Computed values

cobalt scandium selenide (CoSc₆Se₅) in C2/m, #12 was studied in HSE, where its max. abs. magnetic moment per Co atom (within atomic spheres) equals 1.18 μ_B and its max. abs. magnetic moment per Sc atom (within atomic spheres) equals 0.15 μ_B. FeSnF₆·6H₂O in R3̄, #148 was studied in HSE, where its max. abs. magnetic moment per Fe atom (within atomic spheres) equals 3.53 μ_B. barium yttrium chromium fluoride (Ba₂YCr₂F₁₁) in P3₂, #145 was studied in HSE, where its max. abs. magnetic moment per Cr atom (within atomic spheres) equals 3.09 μ_B. lithium aluminum fluoride (Li₂AlF₆) in P4₂/mnm, #136 was studied in HSE, where its max. abs. magnetic moment per F atom (within atomic spheres) equals 0.22 μ_B.